Computed values

## ordered Hg₀.₇₅Zn₀.₂₅Te (I4̄2m), Cd-for-Hg substitution (site 1 of 2), 1 of 12 replaced
r²SCAN results
lattice constant a: 6.492 Å
lattice constant c: 12.76 Å
mean distance from the doped site to its 4 nearest neighbours: 2.846 Å
change in volume per atom: -0.226 %

## LaTiNO₂ (P1), As-for-O substitution (site 6 of 8), 12.5% As doping
HISS results
theoretical gap between filled and empty levels: 1.021 eV
net spin moment of the cell: 1 μB
largest spin moment on one atom: 0.433 μB

## RbNa2H3 (Immm), (100) surface, 7.6 Å film
SOGGA results
remark: doubtful: it includes the strain energy of another functional's geometry
surface energy: 0.31 J/m2

## PtZn₃ (Pm3̄m), neutral Zn-on-Pt antisite, 32-atom supercell, Pt-rich conditions
MACE-MPA-0 (machine-learned potential) results
formation energy: 1.77 eV

## KLiCu2Cl4 (I222), (100) surface, 12.7 Å film
PBEsol results
ionization potential: 5.61 eV

## ThNF (R-3m), (10-10) surface, 6.9 Å film
TASK results
electron affinity: 0.80 eV

## HfMoSi₄ (P4/mmm), (110) surface plane, thickness t = 9.1 Å
PET-MAD-S 1.6 (machine-learned potential) results
surface energy: 1.79 J/m2

## Nb₂MnSi₂ (P4/mbm), (100) surface plane, thickness t = 12.6 Å
HSE06 results
remark: not the ground state; doubtful: it includes the strain energy of another functional's geometry
surface energy: 2.66 J/m2

## SrPdRhGe2 (P4/nmm), neutral Ge-on-Pd antisite, 30-atom cell
HSEsol results
density of states within about 0.4 eV of the Fermi level: 0.286 states/eV per atom

## Al₂ZrO₅ (Cmcm)
HSE06 results
theoretical band gap: 6.54 eV

## InGa3N2Sb2 (Cm), (010) surface, 5.7 Å film
PBEsol results
electron affinity: 4.38 eV

## KMg₃CdP₃ (Pmm2)
mBEEF results
electron effective mass: 0.44 m_e